Simulation summary

BaO₃ [P4̄2₁m], carriers: electrons by PBEsol, with HSE06's band energies → electrons' density-of-states mass on HSE06's bands 1.56 mₑ